r²SCAN ΔSCF on r²SCAN+rVV10 geometries predicts that a C atom (in C2H5; bonded to 2 H and C, and to 3 Ru of the surface) of reacted GaEt3 (split into C2H5Ga (on Ru) and 2 × C2H5 (on Ru)) on bare Ru(0001) (coverage 0.99 per nm²) (remark: not checked against measurements; other products may be lower) has a core-level C 1s binding-energy shift (relative to C bonded to 2 H, C and Ga in gaseous GaEt3, after adding the adsorbate-free surface's work function) of 0.02 eV, an initial-state part of the C 1s shift (relative to C bonded to 2 H, C and Ga in gaseous GaEt3, after adding the adsorbate-free surface's work function) of 3.03 eV and a final-state (screening) part of the C 1s shift (relative to C bonded to 2 H, C and Ga in gaseous GaEt3, after adding the adsorbate-free surface's work function) of -3.01 eV.

transition-state theory on rev-vdW-DF2//r²SCAN+rVV10 (no better than guessing on published processes) gives the initial uptake of bis(ethylcyclopentadienyl)ruthenium after the inhibitor benzotriazole (100 Pa; a full layer wherever it stays) on bare Ru(0001) versus methylated amorphous SiO2 (a model of SiOCH), with 2.8 Si-CH3 and 1.4 OH per nm² (precursor at 10 Pa) (remark: this method missed its lab check on sticking probabilities; first steps on ideal surfaces, not a film's selectivity; one patch of a glass that a learned potential made; the limits are for a further step that takes 1 s or no time; the slab may have a lower form; this approach missed its lab check on selectivity; uptake on Ru(0001) may be too high; uptake on SiOCH may be too high) a lower limit of log10 of the uptake rate on Ru(0001) over that on SiOCH (150 °C) of 19.0 and a upper limit of log10 of the uptake rate on Ru(0001) over that on SiOCH (150 °C) of 22.0.

RPBE gives N at the Σ5 (001) twist grain boundary in bcc Mo (1 solute atom per 0.99 nm²) (remark: only its sign in r2SCAN was checked against measurements) a Rice-Wang change in the work of separation per solute atom (negative if embrittling) (solute at its most stable site on either fracture surface) of -0.50 eV.

B3LYP-D4/C-PCM with 12 explicit outer waters gives the aqueous [Zn(C3H6NO2)(H2O)4]⁺ ion (octahedral, singlet, ligand bound by 1 amine N and 1 carboxyl O; ligand, in any protonation state: L-alaninate) a mean bond length from Zn to the ligand's carboxyl O of 2.094 Å, a mean bond length from Zn to the ligand's amine N of 2.121 Å, a mean bond length from Zn to water of 2.176 Å, a number of hydrogen bonds donated to the outer waters of 9 and a number of hydrogen bonds accepted from the outer waters of 5.